DFT results

MACE-MPA-0 (machine-learned potential) gives half-Heusler TiPtGe (space group F4̄3m) (under biaxial strain of +3% in the (110) plane) an energy relative to the unstrained structure of 21.93 meV atom⁻¹ and a mean biaxial stress (tension positive) of 6.162 GPa.
SevenNet-l3i5 (machine-learned potential) gives YNaOS (space group R3̄m) (remark: without LO-TO splitting) a highest optical phonon frequency at Γ of 548 cm-1.
PBEsol predicts that SnGe₂N₄ (space group Imma) (under biaxial strain of +1.5% in the (010) plane) has an energy relative to the unstrained structure of 7.279 meV atom⁻¹ and a mean biaxial stress (tension positive) of 6.889 GPa.
LDA gives NbRh2Al3 (space group P4/mmm) (+2% biaxial strain in the (001) plane) a calculated energy gap of 0.00 eV.
r2SCAN predicts that magnesium lithium tin selenide (MgLi₂SnSe₄) (space group I4̄) has an average electron effective mass of 0.35 m0.
r2SCAN gives AgCu₂PTe₄ (space group I4̄2m) an atomic volume of 27.0 Å3/atom.
PBEsol predicts that the Ti-Al compound TiAl (space group Pnma) has an atomic volume of 15.8 Å3/atom.
HSE06 predicts that Ba2MgCd3Ge4 (space group C222) (+1% biaxial strain in the (001) plane) (remark: doubtful) has an electronic DOS in a window of about ±0.2 eV centered on the Fermi energy of 0.254 states/eV per atom.